{"formula": "In3GaAsSb3", "sg": "R3m", "xc": "GGA-PBEsol", "shear modulus (Hill average) [GPa]": 22.77, "Young's modulus (Hill average) [GPa]": 58.81, "elastic constant C11 [GPa]": 80.09, "elastic constant C12 [GPa]": 32.27, "elastic constant C13 [GPa]": 27.24, "elastic constant C33 [GPa]": 89.30}
{"formula": "Hf6CN2", "sg": "P-31m", "xc": "SevenNet-0 (machine-learned potential)", "shear modulus (Hill average) [GPa]": 50.89, "Young's modulus (Hill average) [GPa]": 139.2, "elastic constant C11 [GPa]": 303.8, "elastic constant C12 [GPa]": 136.2, "elastic constant C13 [GPa]": 123.1, "elastic constant C33 [GPa]": 228.9}
{"formula": "Ni2InSn2", "sg": "P3m1", "xc": "PET-OMat-S (machine-learned potential)", "shear modulus (Hill average) [GPa]": 22.04, "Young's modulus (Hill average) [GPa]": 61.07, "elastic constant C11 [GPa]": 112.5, "elastic constant C12 [GPa]": 74.59, "elastic constant C13 [GPa]": 73.36, "elastic constant C33 [GPa]": 132.2}
{"formula": "NaNi2In2", "sg": "C2/m", "case": "cell parameters taken from SrNi2In2", "xc": "PET-OMat-S (machine-learned potential)", "shear modulus (Hill average) [GPa]": 16.22, "Young's modulus (Hill average) [GPa]": 41.87, "Poisson's ratio (Hill average)": 0.291, "longitudinal speed of sound in a polycrystal [km/s]": 3.125, "transverse speed of sound in a polycrystal [km/s]": 1.696, "elastic Debye temperature [K]": 201.7}
{"formula": "VMoB2", "sg": "Amm2", "xc": "SevenNet-0 (machine-learned potential)", "shear modulus (Hill average) [GPa]": 74.26, "Young's modulus (Hill average) [GPa]": 202.1, "Poisson's ratio (Hill average)": 0.361, "longitudinal speed of sound in a polycrystal [km/s]": 6.913, "transverse speed of sound in a polycrystal [km/s]": 3.226, "elastic Debye temperature [K]": 505.3}
{"formula": "CrCu7", "sg": "Fm-3m", "xc": "MACE-MPA-0 (machine-learned potential)", "shear modulus (Hill average) [GPa]": 43.77, "Young's modulus (Hill average) [GPa]": 117.7, "elastic constant C11 [GPa]": 150.1, "elastic constant C12 [GPa]": 113.6, "elastic constant C44 [GPa]": 77.59, "Poisson's ratio (Hill average)": 0.344}
{"formula": "LuScC3N6", "sg": "Cm", "xc": "PET-OMat-S (machine-learned potential)", "shear modulus (Hill average) [GPa]": 51.15, "Young's modulus (Hill average) [GPa]": 132.9, "Poisson's ratio (Hill average)": 0.299, "longitudinal speed of sound in a polycrystal [km/s]": 6.373, "transverse speed of sound in a polycrystal [km/s]": 3.413, "elastic Debye temperature [K]": 500.1}
{"formula": "BaPdO3", "sg": "P6_3mc", "xc": "GGA-PBEsol", "shear modulus (Hill average) [GPa]": 28.30, "Young's modulus (Hill average) [GPa]": 74.81, "elastic constant C11 [GPa]": 120.3, "elastic constant C12 [GPa]": 43.30, "elastic constant C13 [GPa]": 28.46}
{"formula": "NaCuI6", "sg": "P-1", "xc": "PET-OMAD-S (machine-learned potential)", "shear modulus (Hill average) [GPa]": 5.11, "Young's modulus (Hill average) [GPa]": 12.70, "Poisson's ratio (Hill average)": 0.241, "longitudinal speed of sound in a polycrystal [km/s]": 1.830, "transverse speed of sound in a polycrystal [km/s]": 1.068, "elastic Debye temperature [K]": 103.8}
{"formula": "Mo4RuPt2Ni", "sg": "Amm2", "xc": "MACE-MPA-0 (machine-learned potential)", "shear modulus (Hill average) [GPa]": 84.10, "Young's modulus (Hill average) [GPa]": 227.5, "Poisson's ratio (Hill average)": 0.352, "longitudinal speed of sound in a polycrystal [km/s]": 5.281, "transverse speed of sound in a polycrystal [km/s]": 2.521, "elastic Debye temperature [K]": 345.0}
{"formula": "sodium hydrogen selenide (NaHSe)", "sg": "P2_1/m", "xc": "BEEF-vdW", "shear modulus (Hill average) [GPa]": 8.30, "Young's modulus (Hill average) [GPa]": 21.65, "Poisson's ratio (Hill average)": 0.304, "longitudinal speed of sound in a polycrystal [km/s]": 3.229, "transverse speed of sound in a polycrystal [km/s]": 1.714}
{"formula": "GeP2", "sg": "Pa-3", "xc": "SevenNet-0 (machine-learned potential)", "shear modulus (Hill average) [GPa]": 28.48, "Young's modulus (Hill average) [GPa]": 75.83, "elastic constant C11 [GPa]": 110.0, "elastic constant C12 [GPa]": 57.40, "elastic constant C44 [GPa]": 30.04, "Poisson's ratio (Hill average)": 0.331}
{"formula": "TaCo4Cu", "sg": "F-43m", "xc": "PET-OMat-S (machine-learned potential)", "shear modulus (Hill average) [GPa]": 78.50, "Young's modulus (Hill average) [GPa]": 207.1, "elastic constant C11 [GPa]": 281.4, "elastic constant C12 [GPa]": 145.4, "elastic constant C44 [GPa]": 86.41, "Poisson's ratio (Hill average)": 0.319}
{"formula": "Li2AgAsI6", "sg": "R-3", "xc": "MACE-MPA-0 (machine-learned potential)", "shear modulus (Hill average) [GPa]": 6.77, "Young's modulus (Hill average) [GPa]": 17.84, "elastic constant C11 [GPa]": 30.55, "elastic constant C12 [GPa]": 11.05, "elastic constant C13 [GPa]": 10.07, "elastic constant C33 [GPa]": 24.88}
{"formula": "YAl", "sg": "Cmcm", "xc": "MACE-MPA-0 (machine-learned potential)", "shear modulus (Hill average) [GPa]": 28.56, "Young's modulus (Hill average) [GPa]": 71.33, "Poisson's ratio (Hill average)": 0.249, "longitudinal speed of sound in a polycrystal [km/s]": 4.650, "transverse speed of sound in a polycrystal [km/s]": 2.689, "elastic Debye temperature [K]": 306.5}
{"formula": "BaCdZn2", "sg": "R3m", "xc": "PET-MAD-S 1.6 (machine-learned potential)", "shear modulus (Hill average) [GPa]": 17.36, "Young's modulus (Hill average) [GPa]": 45.29, "elastic constant C11 [GPa]": 74.10, "elastic constant C12 [GPa]": 26.60, "elastic constant C13 [GPa]": 21.34, "elastic constant C33 [GPa]": 62.43}
{"formula": "calcium fluorosilicate (CaSiF6)", "sg": "R-3", "xc": "PET-MAD-S 1.6 (machine-learned potential)", "shear modulus (Hill average) [GPa]": 19.74, "Young's modulus (Hill average) [GPa]": 39.90, "elastic constant C11 [GPa]": 38.11, "elastic constant C12 [GPa]": -16.16, "elastic constant C13 [GPa]": 12.80, "elastic constant C33 [GPa]": 51.47}
{"formula": "Cu5CoPd3Pt", "sg": "Pmm2", "xc": "MACE-MPA-0 (machine-learned potential)", "shear modulus (Hill average) [GPa]": 43.79, "Young's modulus (Hill average) [GPa]": 119.5, "Poisson's ratio (Hill average)": 0.364, "longitudinal speed of sound in a polycrystal [km/s]": 4.315, "transverse speed of sound in a polycrystal [km/s]": 1.993, "elastic Debye temperature [K]": 281.3}
{"formula": "RuNi2Al3", "sg": "P4/mmm", "xc": "SevenNet-l3i5 (machine-learned potential)", "shear modulus (Hill average) [GPa]": 48.42, "Young's modulus (Hill average) [GPa]": 131.3, "elastic constant C11 [GPa]": 201.7, "elastic constant C12 [GPa]": 133.5, "elastic constant C13 [GPa]": 121.5, "elastic constant C33 [GPa]": 209.9}
{"formula": "ScTiCo2", "sg": "P4/mmm", "xc": "PET-OMat-S (machine-learned potential)", "shear modulus (Hill average) [GPa]": 51.10, "Young's modulus (Hill average) [GPa]": 135.5, "elastic constant C11 [GPa]": 189.5, "elastic constant C12 [GPa]": 89.44, "elastic constant C13 [GPa]": 105.3, "elastic constant C33 [GPa]": 188.7}
{"formula": "MnRh2Cd4", "sg": "P4/mmm", "xc": "MACE-MPA-0 (machine-learned potential)", "shear modulus (Hill average) [GPa]": 18.83, "Young's modulus (Hill average) [GPa]": 52.73, "elastic constant C11 [GPa]": 142.8, "elastic constant C12 [GPa]": 33.70, "elastic constant C13 [GPa]": 86.57, "elastic constant C33 [GPa]": 94.15}
{"formula": "A-type Y2O3", "sg": "P-3m1", "xc": "r²SCAN", "shear modulus (Hill average) [GPa]": 51.74, "Young's modulus (Hill average) [GPa]": 139.4, "elastic constant C11 [GPa]": 261.6, "elastic constant C12 [GPa]": 148.6, "elastic constant C13 [GPa]": 100.6, "measured": "Y2O3 (Ia-3): shear modulus 67 GPa; Y2O3 (bixbyite, Ia-3): Young's modulus 175 GPa"}
{"formula": "MgNi2", "sg": "Pnma", "xc": "MACE-MPA-0 (machine-learned potential)", "shear modulus (Hill average) [GPa]": 50.74, "Young's modulus (Hill average) [GPa]": 131.9, "Poisson's ratio (Hill average)": 0.300, "longitudinal speed of sound in a polycrystal [km/s]": 5.395, "transverse speed of sound in a polycrystal [km/s]": 2.883, "elastic Debye temperature [K]": 409.4}
{"formula": "Ti2MoCo6Ni3", "sg": "R3m", "xc": "EAM (force field)", "shear modulus (Hill average) [GPa]": 37.05, "Young's modulus (Hill average) [GPa]": 102.4, "elastic constant C11 [GPa]": 198.2, "elastic constant C12 [GPa]": 151.1, "elastic constant C13 [GPa]": 85.33, "elastic constant C33 [GPa]": 265.6}